* GdGaO3 (R3c): MACE-MPA-0 (machine-learned potential) B0 121 GPa
* Hg3SnSe2Te2 (Pm): DFT (LDA) (remark: doubtful: it includes the strain energy of another functional's geometry) E_form -0.17 eV/atom